| compound | space group | functional | result |
|---|---|---|---|
| TaPd8Zn2 | No. 12 | r²SCAN | ΔEf -0.42 eV per atom |
| Mg6CoIn2 | No. 189 | r²SCAN | ΔEf -0.02 eV per atom |
| Cs2Sr2PuO6 | No. 12 | r2SCAN+U | net magnetization 0.099 T |
| CsNbV2O8 | P21/m | r2SCAN shifted to the HSE06 gap | refractive index at 589 nm for light polarized at 42° to a 2.05; refractive index nb at 589 nm 2.08; refractive index at 26° from [001] at a wavelength of 589 nm 2.11 |
| Cu2InAlSe4 | No. 82 | r2SCAN shifted to the HSE06 gap | n∞ 2.72; high-frequency dielectric constant ε∞ 7.41; real part of the complex refractive index at 589 nm 3.00; birefringence in the long-wavelength limit 0.023; birefringence at 589 nm 0.036; photon energy hν at the 1 per micron onset of direct absorption 1.50 eV |
| TiOF2 | No. 20 | r2SCAN+rVV10 | K0 61 GPa |
| Mn4SnTe8 | R-3m | r2SCAN+rVV10 | net magnetization 0.43 T; Fermi-level spin polarization 87 % |
| Ni4B3 | No. 62 | r²SCAN | interband ε2 at 3 eV 12; interband ε2 at 5 eV 8.8 |
| Tl3Ga9O2S13 | P-6 | r²SCAN | number of electrons in occupied 4p states per Ga atom 1.3; occupied Ga 4p band centre relative to the VBM -4.27 eV; number of electrons in occupied 2p states per O atom 4.9; occupied O 2p band centre relative to the VBM -4.17 eV; number of electrons in occupied 3p states per S atom 4.6; occupied S 3p band centre relative to the VBM -2.14 eV |
| Rb2Pu2O5 | No. 123 | r²SCAN | me* in the ab plane 3.8 mₑ |
| Sc6SnTe5 | No. 12 | r2SCAN+rVV10 | EFG tensor eigenvalue Vzz for Sn -0.36 ×10²¹ V/m²; asymmetry parameter of the electric field gradient at Sn 0.31 |
| Hf2TiAl | P4/mmm | r²SCAN | EFG tensor eigenvalue Vzz for Hf -4.86 ×10²¹ V/m²; asymmetry parameter of the electric field gradient at Hf 0.14; Hf NQCC (absolute value) 396 MHz; frequency of the uppermost Hf NQR line 84.7 MHz; EFG tensor eigenvalue Vzz for Ti -2.84 ×10²¹ V/m²; asymmetry parameter of the electric field gradient at Ti 0.05 |
| Au8In2Ga | No. 71 | r²SCAN | mean atoms-in-molecules (AIM) charge on Au -0.34 e; mean atoms-in-molecules (AIM) charge on In 0.93 e; mean atoms-in-molecules (AIM) charge on Ga 0.82 e |
| C10H9NO4 | No. 2 | r2SCAN+rVV10 | number of electrons in occupied 2p states per N atom 1.9; occupied N 2p band centre relative to the VBM -7.72 eV |
| C9H4Br3N | No. 14 | r2SCAN+rVV10 | number of electrons in occupied 2p states per C atom 2.7; occupied C 2p band centre relative to the VBM -5.05 eV; number of electrons in occupied 1s states per H atom 0.7; occupied H 1s band centre relative to the VBM -6.01 eV; number of electrons in occupied 2p states per N atom 3.5; occupied N 2p band centre relative to the VBM -3.44 eV |
| FePt2Be | P4/mmm | r²SCAN | width of the hyperbolic frequency range 0.00 eV; mean imaginary part of the interband dielectric function from 800 to 2500 nm 18 |